DFT results

Crystal; Case; Method; Remark; Substitution energy [eV]
A15 Mo3Sn; W-for-Sn substitution (W_Sn), 1 in 8; mBEEF; doubtful: it includes the strain energy of another functional's geometry; 0.7